{"compound": "SrGaGe", "space_group": "#194", "method": "r²SCAN", "heat of formation [eV atom⁻¹]": -0.61}
{"compound": "LiInH4", "space_group": "I41/a", "method": "r²SCAN", "heat of formation [eV atom⁻¹]": 0.00}
{"compound": "Fe₄NiP", "space_group": "#124", "method": "r²SCAN", "heat of formation [eV atom⁻¹]": -0.01}
{"compound": "NaTlS2", "space_group": "Pna21", "method": "r²SCAN", "heat of formation [eV atom⁻¹]": -0.69}
{"compound": "Li2Pt", "space_group": "Fm-3m", "method": "r²SCAN", "heat of formation [eV atom⁻¹]": -0.23}
{"compound": "Zn₂SiS₄", "space_group": "#82", "method": "r2SCAN+rVV10", "heat of formation [eV atom⁻¹]": -0.86}
{"compound": "LiCrVO₃", "space_group": "#12", "method": "r2SCAN+U", "heat of formation [eV atom⁻¹]": -2.30}
{"compound": "FePtO₄", "space_group": "#11", "method": "r²SCAN", "heat of formation [eV atom⁻¹]": -0.95}